First-principles data

DFT (PBEsol) run on LiYW2O8 (P2/c), Cu_Li defect, 1 in 4 finished: calculated widest gap near the Fermi level = 1.345 eV, calculated gap between filled and empty levels = 1.345 eV